{"formula": "fluorinated wurtzite ZnO(10-10), with 11.9 F per nm²", "case": "Cl atom (bonded to 2 Zn of the surface) of reacted AlCl3 (split into AlCl2 (on F and O) and Cl (on Zn)), coverage 0.75 per nm²", "xc": "PBEsol ΔSCF on r²SCAN+rVV10 geometries", "remark": "not checked against measurements; the surface is metastable, as it has a lower form; other products may be lower", "Cl 2p3/2 XPS chemical shift referenced to the Cl atom bonded to Al in the free AlCl₃ molecule [eV]": -0.97}
{"formula": "clean RuAl(110) surface", "case": "Cl atom (bonded to Ta, and to Ru of the surface; one of 4 alike) of intact adsorbed TaCl5, adsorbed at an areal density of 1.00/nm²", "xc": "RPBE ΔSCF on r²SCAN+rVV10 geometries", "remark": "not checked against measurements; at best metastable, as a reacted form is lower", "ΔE_B(Cl 2p3/2) + Φ(adsorbate-free surface), relative to the average over 5 Cl bonded to Ta in gaseous TaCl₅ [eV]": -2.46}